Calculations on HfCl4 adsorbed on H-terminated 4H-SiC(0001), with one H on each top Si atom (coverage 1.02 per nm², intact) with RPBE-D3//r²SCAN+rVV10 (remark: not checked against measurements) yield an adsorption energy, defined as E(adsorbate/surface) − E(surface) − E(free adsorbate) of -0.37 eV. Calculations on W(CO)6 on clean W(110) (coverage 0.88 per nm², intact) with r²SCAN+rVV10 (remark: this method missed its lab check; partly dissociated, with a bond stretched by over 18%; at best metastable, as a reacted form is lower in r2SCAN+rVV10) yield an adsorption energy, defined as E(adsorbate/surface) − E(surface) − E(free adsorbate) of -5.54 eV. With rev-vdW-DF2//r²SCAN+rVV10, we obtain for HfCp2Cl2 adsorbed on amorphous SiO2 with 4.1 F per nm² (coverage 0.69 per nm², intact) (remark: not checked against measurements; one small patch, and a learned potential made the glass; the surface is metastable, as it has a lower form) an adsorption energy, defined as E(adsorbate/surface) − E(surface) − E(free adsorbate) of -0.65 eV. With r²SCAN+rVV10, we obtain for atomic F adsorbed on hydroxylated monoclinic HfO2(001), with 7.6 bridging OH per nm² (coverage 0.95 per nm²) (remark: not checked against measurements; a bond of the surface opens) an adsorption energy, defined as E(adsorbate/surface) − E(surface) − E(free adsorbate) of -2.74 eV and an adsorption energy referenced to half a gas-phase F2 molecule of -1.87 eV. With rev-vdW-DF2//r²SCAN+rVV10, we obtain for adsorbed HfCl4 on a hydroxylated wurtzite ZnO(10-10) slab with 3.0 terminal OH, 3.0 bridging OH and 3.0 H2O per square nanometre (coverage 0.75 per nm², intact) (remark: not checked against measurements; a bond of the surface opens) an adsorption energy, defined as E(adsorbate/surface) − E(surface) − E(free adsorbate) of -1.70 eV. With RPBE//rev-vdW-DF2, we obtain for SiO on Si/Mo(110) at an Si precoverage of 16.9 atoms/nm² (1.12 nm² cell) (remark: the same calculation in rev-vdW-DF2 missed its lab check on clean surfaces) an energy of adsorption (negative = exothermic) of -1.44 eV and an adsorption energy penalty vs. the clean surface (positive = weaker binding) of 1.26 eV. With RPBE//rev-vdW-DF2, we obtain for the Al(CH3CH(CH2)CH3)2Cl adsorbate on the (110) face of RhAl terminated by aluminum and rhodium (remark: the same calculation in rev-vdW-DF2 missed its lab check; an adsorbate has partly split) an energy of adsorption (negative = exothermic) of -0.15 eV and a formation energy taking Al(s), CH4(g), HCl(g) and H2(g) as the reference states of 5.10 eV. Calculations on OCHNCO on the (111) surface of copper with rev-vdW-DF2 (remark: this method missed its lab check) yield an energy of adsorption (negative = exothermic) of -0.87 eV and a formation energy relative to H2O(g), CH4(g), NH3(g) and H2(g) of 4.26 eV. With RPBE, we obtain for Cl* on clean RuO2(110) (coverage 0.85 per nm²) (remark: the same calculation in r2SCAN+rVV10 missed its lab check; the slab's magnetism is unchecked) an adsorption energy, defined as E(adsorbate/surface) − E(surface) − E(free adsorbate) of -2.43 eV and an adsorption energy referenced to half a gas-phase Cl2 molecule of -1.13 eV. Calculations on SiH4 adsorbed on Si(100)-(2×1), with one H on each dimer atom (coverage 0.85 per nm², intact) with RPA@PBEsol//r²SCAN+rVV10 (remark: not checked against measurements) yield an adsorption energy, defined as E(adsorbate/surface) − E(surface) − E(free adsorbate) of -0.15 eV. Calculations on MoO2Cl2 surface species on an MoSi2(112) slab (tetragonal, Si-terminated) with rev-vdW-DF2 (remark: this method missed its lab check; some starts fell apart, so it may be short-lived) yield an energy of adsorption (negative = exothermic) of -2.96 eV and a formation energy taking Mo(s), HCl(g), H2O(g) and H2(g) as the reference states of -3.47 eV. Calculations on SiI2(ads) on Mo3Si(110) with Si termination with RPBE//rev-vdW-DF2 (remark: the same calculation in rev-vdW-DF2 missed its lab check; some starts fell apart, so it may be short-lived) yield an energy of adsorption (negative = exothermic) of -1.82 eV and a formation energy referenced to gas-phase HI, SiH4 and H2 of -1.84 eV. With RPBE-D3//r²SCAN+rVV10, we obtain for H2S adsorbed on a free monolayer of WS2 (coverage 0.72 per nm², intact) (remark: not checked against measurements) an adsorption energy, defined as E(adsorbate/surface) − E(surface) − E(free adsorbate) of -0.19 eV. With rev-vdW-DF2//r²SCAN+rVV10, we obtain for HfCp(NMe2)3 adsorbed on β-Si3N4(0001) with 6.0 OH and 6.0 NH per nm² (coverage 0.67 per nm², intact) (remark: not checked against measurements; the surface is metastable, as it has a lower form; at best metastable, as a reacted form is lower in r2SCAN+rVV10) an adsorption energy, defined as E(adsorbate/surface) − E(surface) − E(free adsorbate) of -0.85 eV. Calculations on SiH3N(CH3)2 on the Co/Si-terminated (100) surface of CoSi with rev-vdW-DF2 (remark: this method missed its lab check; some starts fell apart, so it may be short-lived) yield an energy of adsorption (negative = exothermic) of -2.05 eV and a formation energy relative to CH4(g), NH3(g), SiH4(g) and H2(g) of -0.43 eV. Calculations on SiCl4 on the Si/Ti-terminated (0001) surface of Ti5Si3 with r²SCAN+rVV10//rev-vdW-DF2 (remark: the same calculation in rev-vdW-DF2 missed its lab check; run without spin, with rev-vdW-DF2's change with spin added; the program warned about an electronic state; some starts fell apart, so it may be short-lived) yield an energy of adsorption (negative = exothermic) of -2.31 eV and a formation energy referenced to gas-phase HCl, SiH4 and H2 of -5.64 eV. Calculations on CoO on the (0001) surface of cobalt with optB88-vdW//rev-vdW-DF2 (remark: the same calculation in rev-vdW-DF2 missed its lab check) yield an energy of adsorption (negative = exothermic) of -4.50 eV and a ΔEf (vs. Co(s), H2O(g), H2(g)) of 0.84 eV. With r²SCAN+rVV10//rev-vdW-DF2, we obtain for cyclo[C(CH2CH3)CH2CH2CH2CH] adsorbed on Ru(0001) (remark: the same calculation in rev-vdW-DF2 missed its lab check) an energy of adsorption (negative = exothermic) of -1.96 eV and a reaction energy of formation from gaseous CH4 and gaseous H2 of 4.70 eV. Calculations on (1,5-cyclooctadiene)(ethylcyclopentadienyl)iridium adsorbed on hydroxylated α-Al2O3(0001), with 15.3 bridging OH per nm² (coverage 0.73 per nm², intact) with r²SCAN+rVV10 (remark: not checked against measurements) yield an adsorption energy, defined as E(adsorbate/surface) − E(surface) − E(free adsorbate) of -0.98 eV. Calculations on iPrOH adsorbed on bare rutile SnO2(110) (coverage 0.78 per nm², intact) with HSE06-D3//r²SCAN+rVV10 (remark: depends on the slab's thickness) yield an adsorption energy, defined as E(adsorbate/surface) − E(surface) − E(free adsorbate) of -2.06 eV. With r²SCAN+rVV10//rev-vdW-DF2, we obtain for RuO2(ads) on RuAl(100) with Al termination (remark: the same calculation in rev-vdW-DF2 missed its lab check) an energy of adsorption (negative = exothermic) of -6.80 eV and a ΔEf (vs. Ru(s), H2O(g), H2(g)) of -0.30 eV. With optB88-vdW//rev-vdW-DF2, we obtain for CO2 adsorbed on Rh(111) (remark: the same calculation in rev-vdW-DF2 missed its lab check) an energy of adsorption (negative = exothermic) of -0.23 eV and a formation energy referenced to gas-phase H2O, CH4 and H2 of 1.64 eV. Calculations on H2S adsorbed on freestanding monolayer h-BN (coverage 0.74 per nm², intact) with RPA+rSE@PBEsol//r²SCAN+rVV10 (remark: not checked against measurements) yield an adsorption energy, defined as E(adsorbate/surface) − E(surface) − E(free adsorbate) of -0.16 eV. With r²SCAN+rVV10//rev-vdW-DF2, we obtain for (CH3)3CNH2 adsorbed on N-terminated ε-TaN(10-11) (remark: the same calculation in rev-vdW-DF2 missed its lab check) an energy of adsorption (negative = exothermic) of -2.16 eV and a formation energy referenced to gas-phase CH4, NH3 and H2 of 0.77 eV. With optB88-vdW//rev-vdW-DF2, we obtain for SiF2 on the (211) surface of iridium (remark: the same calculation in rev-vdW-DF2 missed its lab check) an energy of adsorption (negative = exothermic) of -3.32 eV and a formation energy referenced to gas-phase HF, SiH4 and H2 of -4.52 eV. With rev-vdW-DF2//r²SCAN+rVV10, we obtain for BuPO3H2 adsorbed on hydroxylated monoclinic ZrO2(-111), with 4.5 bridging OH per nm² (coverage 0.75 per nm², intact) (remark: not checked against measurements; at best metastable, as a reacted form is lower in r2SCAN+rVV10) an adsorption energy, defined as E(adsorbate/surface) − E(surface) − E(free adsorbate) of -2.02 eV. With RPA@PBEsol//r²SCAN+rVV10, we obtain for SiH4/Cl/Si0.5Ge0.5(100)-(2×1) with 1 ML Cl, i.e. one Cl per surface dimer atom (coverage 0.82 per nm², intact) (remark: not checked against measurements; one random arrangement of the alloy) an adsorption energy, defined as E(adsorbate/surface) − E(surface) − E(free adsorbate) of -0.11 eV. With rev-vdW-DF2, we obtain for HNMe2 adsorbed on bare TiN(100) (coverage 0.86 per nm², intact) (remark: the same calculation in r2SCAN+rVV10 missed its lab check) an adsorption energy, defined as E(adsorbate/surface) − E(surface) − E(free adsorbate) of -1.03 eV. Calculations on AlHBr2 on the Al/Sc-terminated (111) surface of Al3Sc with rev-vdW-DF2 (remark: this method missed its lab check; some starts fell apart, so it may be short-lived) yield an energy of adsorption (negative = exothermic) of -1.92 eV and a ΔEf (vs. Al(s), HBr(g), H2(g)) of -3.56 eV. Calculations on HNMe2 adsorbed on hydroxylated anatase TiO2(001), with 4.7 terminal OH per nm² (coverage 0.78 per nm², intact) with RPBE-D3//r²SCAN+rVV10 (remark: not checked against measurements; the real surface's reconstruction is left out; at best metastable, as a reacted form is lower in r2SCAN+rVV10) yield an adsorption energy, defined as E(adsorbate/surface) − E(surface) − E(free adsorbate) of -1.03 eV. Calculations on CF2 adsorbed on a free monolayer of MoS2 (coverage 0.72 per nm², intact) with HSE06-D3//r²SCAN+rVV10 (remark: not checked against measurements) yield an adsorption energy, defined as E(adsorbate/surface) − E(surface) − E(free adsorbate) of -0.18 eV. Calculations on OH adsorbed on hydroxylated β-Ga2O3(010), with 5.8 terminal OH and 5.8 bridging OH per nm² (coverage 0.73 per nm², intact) with r²SCAN+rVV10 (remark: not checked against measurements) yield an adsorption energy, defined as E(adsorbate/surface) − E(surface) − E(free adsorbate) of -1.10 eV.